DFT results

crystal; space group; functional; formation energy [eV/atom]; experiment
Hf2TiC2Cl2; R-3m; r2SCAN+rVV10; -1.51; -
Zn4TeS3; P-43m; r2SCAN; -0.82; -
PdBiTe; P2_13; r2SCAN+rVV10; -0.36; -
BeV3N; Cmcm; r2SCAN; -0.75; -
PtGeSe; R3; r2SCAN+rVV10; -0.62; -
Zr2BTe; P63/mmc; r2SCAN; -0.94; -
GaAsO4; C222_1; HSE06; -1.58; GaAsO4 (P3121): formation enthalpy -240.6 kcal/mol, or -1.739 eV/atom (298 K)
SnN2H6Br2; C2/m; r2SCAN+rVV10; -0.52; -
PbLa2Li; Fm-3m; PBEsol; -0.35; -
fluorite-type SrBr2; -; r2SCAN; -2.41; SrBr2 (P4/n): formation enthalpy -717.97 kJ/mol, or -2.4804 eV/atom (298 K)
CuS; R-3m; PBEsol; -0.22; CuS (covellite, P63/mmc): formation enthalpy -53.1 kJ/mol (298.15 K)
AlCuMg; Pnma; LDA; -0.18; -
ScRhO3; R3c; r2SCAN+rVV10; -2.41; -
NiHf6Si2; P-62m; r2SCAN; -0.57; -
Ti2Nb; P-3m1; r2SCAN; 0.07; -
GaNb4ScSi3; P-1; r2SCAN; -0.73; -
Y2AsTe3; P-4m2; r2SCAN+rVV10; -1.39; -
Li2MnWO6; R3; r2SCAN+U; -2.16; -
MgBa2Cl6; I4/mmm; r2SCAN+rVV10; -2.71; -
In3Rh2Ti3; P-62m; r2SCAN; -0.56; -
Pt2Ta; Immm; r2SCAN; -0.80; -
GaCl; Fm-3m; vdW-DF3-opt2; -0.85; -
MgTa2S4; Imm2; r2SCAN; -1.33; -
half-Heusler RhScTe; -; optB86b-vdW; -1.07; -